With GGA-PBEsol, we obtain for a 2D slab of PbSe a lowest optical phonon at the zone centre (negative if imaginary) of 36.77 cm⁻¹.

With SevenNet-0 (machine-learned potential), we obtain for ordered W<sub>0.625</sub>Mo<sub>0.375</sub> in P2, monoclinic a bulk modulus of 291 GPa.

Calculations on Ag<sub>2</sub>SiTeO<sub>6</sub> in R3, rhombohedral with MACE-MPA-0 (machine-learned potential) yield a volume of 12.8 Å³/atom.

Calculations on LaLuSc<sub>2</sub>O<sub>6</sub> in P-3m1, trigonal with SevenNet-0 (machine-learned potential) yield an elastic constant C44 of 72.01 GPa, a Poisson's ratio (Hill average) of 0.327, a longitudinal speed of sound in a polycrystal of 6.284 km/s, a transverse speed of sound in a polycrystal of 3.188 km/s and an elastic Debye temperature of 438.5 K.

With LAK, we obtain for TaHfC2 in P-6m2 a density of states within about 0.2 eV of the Fermi level of 0.556 states/eV per atom and a mean Fermi velocity of 3.896 10⁵ m/s.

With r²SCAN, we obtain for a sheet of W2SSe3 (+1.6% uniaxial strain in its plane, at right angles to a shortest lattice vector, other dimensions held) an electron effective mass of 0.31 m_e.

Calculations on WMoO<sub>5</sub> in I4mm, tetragonal (at 5 GPa) with optB88-vdW yield a density of states within about 0.2 eV of the Fermi level of 0.404 states/eV per atom.

With HSE06@PBE, we obtain for GaB<sub>3</sub>N<sub>2</sub>P<sub>2</sub> in Pmm2, orthorhombic a computed band gap of 1.18 eV.

With PBE0@PBE, we obtain for ordered Cs<sub>0.5</sub>Na<sub>0.5</sub>Cl in Cmcm, orthorhombic a computed band gap of 6.87 eV.

Calculations on Sn3C2Ge in P3m1 with r²SCAN yield a volume of 19.8 Å³/atom.

Calculations on InTe in R3m with PBE+D3(BJ) yield an elastic constant C33 of 32.57 GPa and an elastic constant C44 of 11.30 GPa.

Calculations on WMoGeSi3 in Amm2 with PET-OMAD-S (machine-learned potential) yield a volume of 13.7 Å³/atom.